Simulation summary

Formula, System, Functional, Remark, Result
the gas-phase dissociative electron attachment e⁻ + AuCl(PH3) → Au(PH3) + Cl⁻, -, B2GP-PLYP-D3(BJ)//ωB97X-D3(BJ), not checked against measurements, thermodynamic energy threshold E_thr at 0 K 0.94 eV
gaseous GaMe(NH2)2, name: diamido(methyl)gallium, binary-encounter-Bethe (BEB) theory on Hartree-Fock orbitals with an ωB97M-V threshold, not checked against measurements, total electron ionization cross section at 70 eV 11.0 Å²; total electron ionization cross section at 100 eV 10.8 Å²; total electron ionization cross section at 200 eV 8.86 Å²; total electron ionization cross section at 500 eV 5.45 Å²; total electron ionization cross section at 1000 eV 3.41 Å²